## Chevrel-phase Mo6PbS8, compare: mixture
LDA against the same mixture results
energy in LDA above the mixture of its competing phases: 16 meV per atom

## LaCoCu4 in Cmmm
r²SCAN results
formation energy: -0.07 eV/atom